{"formula": "Zr3Cu2In3", "sg": "P-62m", "xc": "r²SCAN", "real part of the dielectric function at 633 nm": 2.6, "imaginary relative permittivity (2nk) at 633 nm": 21}
{"formula": "WIrZn", "sg": "P4/nmm", "xc": "r²SCAN", "real part of the dielectric function at 633 nm": 12, "imaginary relative permittivity (2nk) at 633 nm": 27}
{"formula": "MgTiCu4Al2", "sg": "P4/mmm", "xc": "r²SCAN", "real part of the dielectric function at 633 nm": 0.36, "imaginary relative permittivity (2nk) at 633 nm": 18}
{"formula": "Cd2PbAs2", "sg": "P-3m1", "xc": "r2SCAN+rVV10", "real part of the dielectric function at 633 nm": 13, "imaginary relative permittivity (2nk) at 633 nm": 24}
{"formula": "Pd2AuSn2", "sg": "P3m1", "xc": "r²SCAN", "real part of the dielectric function at 633 nm": -11, "imaginary relative permittivity (2nk) at 633 nm": 23}
{"formula": "Pd2CuSn", "sg": "P4/mmm", "xc": "r²SCAN", "real part of the dielectric function at 633 nm": -6.6, "imaginary relative permittivity (2nk) at 633 nm": 18}
{"formula": "WIr3", "sg": "Pmmn", "xc": "r²SCAN", "real part of the dielectric function at 633 nm": 17, "imaginary relative permittivity (2nk) at 633 nm": 38}
{"formula": "SrScZn4", "sg": "P6/mmm", "xc": "r²SCAN", "real part of the dielectric function at 633 nm": -4.6, "imaginary relative permittivity (2nk) at 633 nm": 15}